Cd5HgSe4Te2 [P3m1]; SOGGA; calculated band gap: 0.00 eV
LuScCu2O2Se2 [P4mm], -4.5% uniaxial strain along [110]; mBJ; calculated band gap: 1.76 eV